DFT results

[RPBE] cobalt rhodium germanide (CoRhGe2) (space group Pmn2_1), (1 0 1) slab (remark: on the first side of (101), nearest to Co): dissociation barrier of adsorbed H2 (RPBE) = 0.05 eV, RPBE dissociative adsorption energy of H2 (adjacent fragments) = -0.13 eV